HfBr₄ adsorbed on amorphous Si₃N₄ (NH₂: 4.3 nm⁻², NH: 4.3 nm⁻²), coverage 0.86 per nm², intact | rev-vdW-DF2//r2SCAN+rVV10 (remark: not checked against measurements; one small patch, and a learned potential made the glass; the surface is metastable, as it has a lower form; at best metastable, as a reacted form is lower in r2SCAN+rVV10) | Ead (negative values indicate attraction to the surface): -1.78 eV
W(110) with 3.5 Br/nm² on the terrace, etch step *WBr3 + *Br → WBr4(g) (the W is an adatom, and takes Br from the terrace), 1.13 nm² cell | r2SCAN+rVV10 (remark: the saddle covers only part of the step; the saddle may be that of another motion) | atomic charge of the reacting Br atom at the transition state from Bader analysis: -0.52 e
methylated amorphous SiO₂ with 2.8 × 10¹⁴ Si-CH₃/cm² and 1.4 × 10¹⁴ OH/cm² (SiOCH model), RuO4 adsorbed on a full inhibitor layer of bis(dimethylamino)dimethylsilane (bound by SiMe2(NMe2)2 + H* → SiC4H12N* + C2H7N; 0.7 per nm²), 1.45 nm² cell | transition-state theory on HSE06-D3(BJ)//r2SCAN+rVV10 (remark: not checked against measurements; one patch of a glass that a learned potential made; the slab may have a lower form; with estimated vibrations) | Arrhenius E_des for intact molecular desorption at 250 °C: 0.37 eV | log10 of the molecular desorption rate constant in s⁻¹ at 150 °C: 11.0 | log10 of the molecular desorption rate constant in s⁻¹ at 250 °C: 11.8 | log10 of the molecular desorption rate constant in s⁻¹ at 350 °C: 12.4
HCOOH(ad) → HCOO(ad) + H(ad) on EtCp/Ru(0001) (EtCp precoverage 1.9 × 10¹⁴ cm⁻²), 1.59 nm² cell | harmonic transition-state theory on optB88-vdW//rev-vdW-DF2 (remark: the same calculation in rev-vdW-DF2 missed its lab check on clean surfaces' barriers; any barrier to entering the layer is left out) | log10(reaction probability per collision from the gas) at 300 °C, site blocking by the layer ignored: 0.0
amorphous InGaZnO₄ cooled from the melt at 3 K/ps, Zn atom (bonded to 5 O; 3.75 Å from the defect) at an O vacancy holding one H (charge -1; as H on metal; the missing O was bonded to 2 In, 1 Ga and 1 Zn; nearest metals Zn at 1.7 Å, Ga at 1.7 Å, In at 2.0 Å, In at 2.3 Å and Zn at 3.2 Å) | LAK on r2SCAN geometries (remark: such values missed their lab check; a learned potential made the glass; it may ionize in a larger cell; metals trap two of the electrons, and in HSE06 such forms are almost never as stable as charge +1; the sign means little, as η is near 1) | zinc-67 quadrupolar coupling C_Q: -13.1 MHz
the gas-phase reaction Ti(OiPr)4 + H2O → Ti(OH)(OiPr)3 + iPrOH | PBE0-D3(BJ) (remark: not checked against measurements; the saddle lies below the separated products; the barrier from the reactants' complex may be much higher) | enthalpy of activation, ΔH‡, at T = 298 K for a single step, with separated reactants as the zero of enthalpy: 13.1 kJ/mol | S(TS) − ΣS(separated reactants) at 298 K and 1 bar, one step: -155 J/(mol K)
monoclinic HfO2 [P21/c], Os on Hf's site, in its lowest form at each charge | r2SCAN (remark: the supercell may bias an open shell's anisotropy; not checked against measurements) | sensitivity of the defect formation energy to biaxial tensile strain in the (001) plane, charge state +1, electron chemical potential at the VBM: 126 meV/% | slope of defect formation energy vs. tensile strain, uniaxial stress along [100], charge +1, Fermi level at the valence band edge: 39 meV/%
tetragonal (P42/nmc) Hf0.5Zr0.5O2 with Ce on 6.25% of the cation sites, clamped to the polar phase's (111) plane at +1% biaxial strain, in its own lowest orientation, one quasi-random Hf15Zr15Ce2O64 cell | HSE06 on r2SCAN+rVV10 geometries (remark: not checked against measurements) | theoretical band-gap energy (counting any defect levels): 4.23 eV
asymmetric Σ75 boundary between bcc Mo grains with (3 4̄ 0) and (2 1̄1 10) boundary planes, misorientation 52.2°, with an interstitial O atom, site ranked 1 of 142 from the most stable by a learned potential, 0.67 solute atoms per nm² | RPBE (remark: not checked against measurements) | impurity segregation energy from the most stable site in the molybdenum bulk (negative if the impurity is bound): -2.71 eV
yttrium-doped wurtzite GaN (25% of cation sites), stress-free, one quasi-random Ga36Y12N48 cell | PBEsol (remark: the same calculation in r2SCAN+rVV10 missed its lab check) | in-plane optical dielectric constant (perpendicular to c): 6.43 | optical dielectric constant along the c-axis: 6.52
3C-CSi, Naᵢ center | DD-RSH-CAM + a hydrogenic model with r2SCAN's band mass (remark: a lower state may be missing; this method missed its lab check) | trap level Et − Ev (+1/0): 2.40 eV | trap depth Ec − Et (+1/0): 0.04 eV
dissociation of adsorbed C₂H₅ to adsorbed C₂H₄ and H on Sc/Si-terminated ScSi(010) (unit cell with c < a < b) | harmonic transition-state theory on optB88-vdW//rev-vdW-DF2 (remark: the same calculation in rev-vdW-DF2 missed its lab check on barriers) | base-10 logarithm of the forward reaction rate constant in s⁻¹ at 200 °C: 5.4 | base-10 logarithm of the forward reaction rate constant in s⁻¹ at 300 °C: 6.9 | base-10 logarithm of the forward reaction rate constant in s⁻¹ at 400 °C: 7.9 | log10(k_rev/s⁻¹) at 300 °C, per site at unit coverages: 8.4
tetragonal Au₂Sc₂Sn [P4/mbm], r2SCAN structure | PBEsol + Boltzmann transport with a constant relaxation time (remark: the same calculation in r2SCAN missed its lab check on Hall coefficients for a constant mean free path; so anisotropic that a polycrystal's value can lie far from the mean) | ordinary RH (B ∥ a, B → 0, 295 K): -1.17 ×10⁻¹⁰ m³/C | low-field ordinary Hall coefficient RH at 295 K for B ∥ c: 2.43 ×10⁻¹⁰ m³/C | ordinary RH at 295 K (low-field limit, directional average, negative if electron-like): 0.032 ×10⁻¹⁰ m³/C
clean Cu(111), inhibitor layer of butylphosphonic acid (bound by BuPO3H2 → PC4H10O3* + ½ H2), 1.48 nm² cell, 0.7 molecules per nm² | r2SCAN+rVV10 | electron work function: 4.42 eV
atomic Pd(ads) on the Pd-terminated (101̄1) plane of Fe₂P-type Pd₂Si, ideal cut, lowest-energy termination | RPBE (remark: not checked against measurements; the crystal distorts easily, so it may depend on the cell) | E_f^eff at 300 °C (relative to stoichiometric bulk): 0.08 eV
otherwise H-covered Ge(001)-2×1, reaction H2Se(g) → SeH* + H* (dissociative adsorption) at the two atoms of one dimer (bare Ge and bare Ge), 2.56 nm² cell | transition-state theory on RPBE//r2SCAN+rVV10 (remark: r2SCAN+rVV10 missed its lab check on barriers) | log10 of the number of barrier crossings per second per free site from the gas at 1 Torr, 500 °C: 2.3 | log10 of the surface reaction rate constant in s⁻¹, starting from the adsorbed state, at 300 °C: 10.9 | log10 of the surface reaction rate constant in s⁻¹, starting from the adsorbed state, at 400 °C: 11.0 | log10 of the surface reaction rate constant in s⁻¹, starting from the adsorbed state, at 500 °C: 11.1